DFT results

According to rev-vdW-DF2, the reaction CH3CH(CH2)OH* → CH3C(CH2)OH* + H* on Rh(111) (remark: not checked against measurements) has a reaction energy with each species adsorbed separately of -0.36 eV.

According to r2SCAN+rVV10//rev-vdW-DF2, the reaction Al(hfac)(CH3)* → Al(CH3)* + hfac* on Al-terminated θ-CuAl2(001) (hfac: hexafluoroacetylacetonate) (remark: this method puts whole depositions too far uphill; the surface itself rearranges) has a reaction energy with each species adsorbed separately of 0.51 eV.

According to HSE06-D3(BJ)//r2SCAN+rVV10, the reaction Ge2H6(g) → GeH3* + GeH3* (dissociative adsorption; the two halves go to facing atoms of two dimer rows) at whichever two nearby dimer atoms give the lowest path (bare Si and bare Si) on clean Ge(001)-2x1, Si top layer (lateral cell area of 2.56 nm²) (remark: not checked against measurements; a state with two lone dangling bonds may have a lower, spin-polarized form) has an energy change on going from the separated reactants to the product of -2.42 eV.

According to optB88-vdW//rev-vdW-DF2, the reaction Ru(acac)(CO)* → Ru(acac)* + CO* on Ru/Si-terminated CsCl-type RuSi(110) (acac: acetylacetonate) (remark: this method puts whole depositions too far uphill) has a reaction energy with each species adsorbed separately of 0.45 eV.

According to optB88-vdW//r2SCAN+rVV10, the reaction Hf(NMe2)4 → C8H23HfN4* + H* (by C-H scission; Hf(NMe2)4 = tetrakis(dimethylamido)hafnium) at a full inhibitor layer of 2,2,6,6-tetramethyl-3,5-heptanedione (enol) (bound by Hthd → C11H19O2* + ½ H2; 1.9 per nm²) on clean ruthenium (0001) surface (slab cell with a surface area of 1.57 nm²) (remark: not checked against measurements; a product has no bond to the surface, and might desorb) has a reaction energy from the separated reactants to the adsorbed products of 0.29 eV.

According to r2SCAN+rVV10, the reaction [I]* + Hf(NMe2)4 → NMe2* + [I]Hf(NMe2)3 (Hf(NMe2)4 = tetrakis(dimethylamido)hafnium) at a full inhibitor layer of iodoethane (bound by EtI → C2H4* + I* + ½ H2; 2.7 per nm²), less one molecule per cell, on clean tungsten (110) surface (slab cell with a surface area of 1.48 nm²) (remark: not checked against measurements; the reference layer relaxed to a lower form) has a reaction energy from the separated reactants to the adsorbed products of -1.04 eV and a reaction energy including product desorption, relative to the separated reactants of -0.19 eV.

According to HSE06-D3(BJ)//r2SCAN+rVV10 with a CCSD(T) cluster correction, the etch step (*O)2Si(CH3)2 + HF(g) + H2O(g) → (*O)2SiF(CH3) + CH4(g) + H2O(g) (HF replacing CH3, with H2O as the proton's relay) on a-SiO2 with Si-CH3 species at an areal density of 4.1 nm⁻² (Si site with initial bond lengths Si-O 1.64, 1.65 Å and Si-C 1.84, 1.85 Å, breaking the 1.85 Å bond, 1.45 nm² cell) (remark: not checked against measurements; may include the release of crowding strain; one patch of a glass that a learned potential made; one site of one small amorphous model) has an energy of reaction for infinitely separated reactants and products of -1.61 eV and a reaction energy ΔEr (free reactants to adsorbed products, desorption excluded) of -2.07 eV.

At the RPBE//r2SCAN+rVV10 level, the etch step (*Ge)GeF3 + HF(g) → *GeH + GeF4(g) (HF breaking the last Ge-Ge back bond; once the site has reacted with 2 HF) on Ge(111):H (1 H per top Ge) (1.25 nm² slab model) (remark: not checked against measurements; may include the relief of strain in an etched pit; other bonds change too) shows a reaction energy ΔEr (free reactants to adsorbed products, desorption excluded) of 0.98 eV.

According to ωB97M-V//r2SCAN+rVV10, the reaction Cl* + H* → HCl(g) (recombinative desorption) with one atom from each of two neighbouring top atoms that aren't dimerised (SiH-Cl and SiH-H) on otherwise H-covered Si(001)-2×1, strained by −3.0% in its plane (2.22 nm² cell) (remark: not checked against measurements) has a reaction energy with products at infinite separation of 0.93 eV, a reaction energy to the adsorbed products, before desorption of 0.78 eV and an E_des (product) of 0.14 eV.

According to rev-vdW-DF2, dissociation of adsorbed CH3NH2 into CH3NH* and H* on Si-terminated t-WSi2(112) (tetragonal) (remark: not checked against measurements) has a reaction energy with each species adsorbed separately of -0.54 eV.

According to RPBE//rev-vdW-DF2, the surface reaction CHC(ads) + O(ads) → C2(ads) + OH(ads) on Cu(111) (remark: not checked against measurements) has a reaction energy with each species adsorbed separately of 0.05 eV.

At the rev-vdW-DF2 level, CH2CHCHCH2(ads) → CH2CHCCH2(ads) + H(ads) on the Ir(111) surface (remark: not checked against measurements) shows a reaction energy with each species adsorbed separately of -0.33 eV.

According to optB88-vdW//rev-vdW-DF2, the dissociation of Mo(CH3C(CH2)(CH3)N)* into Mo* and CH3C(CH2)(CH3)N* on Si-terminated Mo3Si(110) (remark: this method puts whole depositions too far uphill) has a reaction energy with each species adsorbed separately of 0.12 eV.

According to rev-vdW-DF2, the reaction CH3CH2CH3* → CH3CH2CH2* + H* on Si-terminated NiSi2(111) (remark: not checked against measurements) has a reaction energy with each species adsorbed separately of -0.38 eV.

According to optB88-vdW//rev-vdW-DF2, the reaction CH3C* → CH2C* + H* on Si-terminated TaSi2(10-12) (remark: not checked against measurements) has a reaction energy with each species adsorbed separately of 0.19 eV.

At the rev-vdW-DF2 level, CHCHO(ads) → C2H2(ads) + O(ads) on the Mo(111) surface (remark: not checked against measurements) shows a reaction energy with each species adsorbed separately of -1.26 eV.